At the PBE+U level, Mn₉Zn₃O₁₆ (C2, no. 5) shows a largest on-site spin moment of 4.560 μB.